First-principles data

| compound | system | functional | remark | integrated IR absorption intensity per cell, polarised along the surface normal [km/mol] |
|---|---|---|---|---|
| clean Si(100)-p(2×2) with buckled dimers | band of the umbrella of CH3 bonded to N (4 modes per cell) at the reacting site after the step Hf(NEtMe)4 → Hf(NEtMe)3* + NEtMe*, 1.2 nm² supercell | rev-vdW-DF2 | not checked against measurements; the product may have lower forms | 0.8 |